First-principles data

cubic GaAs, As antisite on the Ga site (As_Ga), charge +1, spin 1/2, about Td symmetry, nucleus: Ga with 4 As at 2.45 to 2.46 Å, 6.18 Å from the atom with the most spin, mean of 12 alike | DD-PBE0 on HSE06 geometries | net spin within the atom's Voronoi cell 0.000 electrons